{"compound": "Ba3As2O8", "space_group": "R-3m", "system": "P substituting for O (2-fold site), 1 in 16", "method": "LDA", "net spin moment of the cell [μB]": 1}
{"compound": "K4H4Se2Mo5O23", "space_group": "C2, monoclinic", "system": "oxygen-site nitrogen (NO) (site 1 of 24), 1 in 46", "method": "r²SCAN", "net spin moment of the cell [μB]": 1.001, "largest spin moment on one atom [μB]": 0.648}
{"compound": "CoLi2GeS4", "space_group": "Pc, monoclinic", "system": "sulfur-site phosphorus (PS) (site 1 of 4), 1 in 16", "method": "r2SCAN+rVV10", "net spin moment of the cell [μB]": 13, "largest spin moment on one atom [μB]": 2.469}
{"compound": "TiZrHf2Se8", "space_group": "P2/m, monoclinic", "system": "hafnium-site vanadium, 1 in 6", "method": "r2SCAN+rVV10", "remark": "doubtful: the moment doesn't fit the electron count, so bands are partly filled on this k-mesh", "net spin moment of the cell [μB]": 1.464, "largest spin moment on one atom [μB]": 1.577}
{"compound": "LuSBr", "space_group": "Pmmn, orthorhombic", "system": "sulfur-site phosphorus (PS), 1 in 8", "method": "BEEF-vdW", "net spin moment of the cell [μB]": 0.999, "largest spin moment on one atom [μB]": 0.313}
{"compound": "CsC2N5", "space_group": "C2/c, monoclinic", "system": "carbon-site aluminum (AlC) (2-fold site), 1 in 8", "method": "r2SCAN+rVV10", "net spin moment of the cell [μB]": 1, "largest spin moment on one atom [μB]": 0.652}
{"compound": "Rb2Ti6O13", "space_group": "C2/m", "system": "neutral Ti vacancy (site 1 of 3), 42-atom cell", "method": "r2SCAN+D3(BJ)", "net spin moment of the cell [μB]": 2, "largest spin moment on one atom [μB]": 0.666}
{"compound": "dolomite-type MnB2SnO6", "system": "boron-site nickel (NiB), 1 in 8", "method": "LDA", "remark": "doubtful: the moment doesn't fit the electron count, so bands are partly filled on this k-mesh", "net spin moment of the cell [μB]": 19.3, "largest spin moment on one atom [μB]": 4.414}